{"compound": "thermal ALD of cobalt films on Co(0001) from CoH(PF3)4, with NH3 as the second reactant", "system": "doses: 10 Pa for 2 s then 100 Pa for 10 s, with 5 s purges", "method": "a mean-field microkinetic model on rev-vdW-DF2 (worse than guessing on published processes)", "remark": "this model missed its lab check; unlimited, CVD-like growth from an endless supply of gas, with solid Co2P favoured; not yet steady", "net Co deposition per ALD cycle at 200 °C [atoms/nm²]": 2.8}